InCuF4 (space group Cmmm), strained +1.8% in shear between [010] and [100]
functional: SevenNet-0 (machine-learned potential)
strain energy: -0.026 meV per atom
shearing stress: 0.036 GPa

SnPI (space group Cm), strained +1.12% in shear between [010] and [001]
functional: PET-MAD-S 1.6+D3(BJ) (machine-learned potential)
strain energy: 0.172 meV per atom
shearing stress: 0.210 GPa

beta-SrSi2 (space group I41/amd), -0.75% biaxial strain in the (001) plane
functional: PET-OMAD-S (machine-learned potential)
strain energy: 0.852 meV per atom
mean biaxial stress (tension positive): -0.841 GPa

Mo3TiS4Se4 (space group Pmm2), under biaxial strain of +3% in the (010) plane, other dimensions fixed
functional: rev-vdW-DF2
strain energy: 22.38 meV per atom
mean biaxial stress (tension positive): 6.006 GPa

AlScN2 (space group R-3m), under biaxial strain of +3.6% in the (10-10) plane, other dimensions fixed
functional: MACE-MPA-0 (machine-learned potential)
strain energy: 40.13 meV per atom
mean biaxial stress (tension positive): 16.43 GPa

InAlGaScO6 (space group R3), -0.75% [0001] uniaxial strain
functional: SevenNet-0+D3(BJ) (machine-learned potential)
strain energy: 0.359 meV per atom
uniaxial normal stress (compression negative): -1.464 GPa

PbAuYMg (space group F-43m), -1% biaxial strain parallel to (001)
functional: MS2
remark: doubtful
strain energy: 0.752 meV per atom

Ti3SrBa2O9 (space group Cmmm), +0.8% [100] uniaxial strain
functional: rigid-ion Morse (force field)
strain energy: 0.582 meV per atom
uniaxial normal stress (compression negative): 1.874 GPa

SiGe (space group P3m1), under biaxial strain of +1.6% in the (0001) plane, other dimensions fixed
functional: GFN1-xTB (tight binding)
strain energy: 6.504 meV per atom
mean biaxial stress (tension positive): 2.693 GPa

AlBN2 (space group P3m1), -4.5% biaxial strain parallel to (0001)
functional: DFT-PBE
strain energy: 67.67 meV per atom
mean biaxial stress (tension positive): -31.33 GPa

MgGeTi2O6 (space group R3), +1.5% biaxial strain in the (11-20) plane
functional: SevenNet-0+D3(BJ) (machine-learned potential)
strain energy: -3.501 meV per atom
mean biaxial stress (tension positive): 1.503 GPa

chalcopyrite copper gallium diselenide, -0.5% [110] uniaxial strain
functional: MACE-MPA-0 (machine-learned potential)
strain energy: 0.126 meV per atom
uniaxial normal stress (compression negative): -0.358 GPa